Calculated properties

Compound	Symmetry	Theory	Remark	Result
Tl3InSb2Se6	C2/m	r2SCAN+rVV10	-	minimum indium–selenium bond distance d_min 2.78 angstrom; minimum antimony–selenium bond distance d_min 2.88 angstrom; minimum thallium–selenium bond distance d_min 3.22 angstrom
ordered Mg1.5Zn2.5Ga	C2/c	r2SCAN	-	volume-specific absorption cross-section σ_abs/V of a small sphere in H₂O (400–700 nm) 5.7 μm²/μm³; volume-specific absorption cross-section σ_abs/V of a small sphere in H₂O (700–1350 nm) 1.5 μm²/μm³
Ba3CuTi2O8	C2/m	r2SCAN+U	-	net magnetization 0.053 T
NaLuCl4	Pbcn	r2SCAN+rVV10	-	elastic constant C44 11.7 GPa; elastic constant C55 13.7 GPa; elastic constant C66 8.0 GPa
YNi2RhGa4	R-3m	r2SCAN	-	mean atoms-in-molecules (AIM) basin volume for Y 16.7 Å^3; mean atoms-in-molecules (AIM) basin volume for Ni 14.3 Å^3; mean atoms-in-molecules (AIM) basin volume for Rh 16.2 Å^3; mean atoms-in-molecules (AIM) basin volume for Ga 15.9 Å^3
Pt2Ag2Au3	C2/m	r2SCAN	metallic, and in good metals electrons carry most of the heat	B/G ratio 4.28; longitudinal wave velocity 3.52 km/s; shear sound velocity 1.49 km/s; Debye sound velocity vD 1.68 km/s; Debye temperature θD 196 K; κ_min 0.55 W/(m K)
K3AuI2	Immm	r2SCAN + spin-orbit coupling	-	spin splitting of the valence band 0.00 meV; valence-band spin-splitting constant 0.00 eV Å; conduction band spin-splitting energy 0.00 meV; spin-splitting parameter α of the conduction band 0.00 eV Å
α-cadmium metaphosphate	-	r2SCAN	-	minimum phosphorus–oxygen bond distance d_min 1.48 angstrom; minimum cadmium–oxygen bond distance d_min 2.18 angstrom
K2MgH4	I4/mmm	GW (G0W0@r2SCAN)	-	calculated direct band gap 6.52 eV; quasi-particle pole strength at the valence band top 0.79; Z factor at the conduction band edge 0.84
HfZr3BN3	Pm-3m	r2SCAN	-	intensity reflection coefficient at 450 nm 35 %; intensity reflection coefficient at 550 nm 45 %; intensity reflection coefficient at 633 nm 51 %; intensity reflection coefficient at 650 nm 50 %
ordered Cs0.5K0.5MnCl3	C2/c	r2SCAN+U+rVV10	-	calculated direct band gap 4.79 eV
Sr3Cu2Si4	C2/m	r2SCAN	metallic, and in good metals electrons carry most of the heat	B/G ratio 1.45; longitudinal wave velocity 5.53 km/s; shear sound velocity 3.31 km/s; Debye sound velocity vD 3.66 km/s; Debye temperature θD 386 K; κ_min 0.85 W/(m K)
Fr2TlZrOF5	I4mm	r2SCAN	-	oxygen 2p occupation number per atom 4.9; centroid of the occupied O 2p PDOS (E_VBM = 0) -1.00 eV; fluorine 2p occupation number per atom 5.6; centroid of the occupied F 2p PDOS (E_VBM = 0) -3.60 eV
TbHS	P-6m2	r2SCAN	-	m* of holes parallel to the (001) plane 0.19 m0; hole mass parallel to the c-axis 1.2 m0
YMgNi2Ga2	P-3m1	r2SCAN	-	Drude plasma frequency 5.09 eV; root-mean-square Fermi velocity 5.11 ×10⁵ m/s; ρλ 10.7 ×10⁻¹⁶ Ω m²; minimum plasma energy ħω_p 3.47 eV; largest principal value of ωp 5.73 eV; ρ0λ along the best axis 9.04 ×10⁻¹⁶ Ω m²
ScPt5P	P4/mmm	r2SCAN	-	B0 225 GPa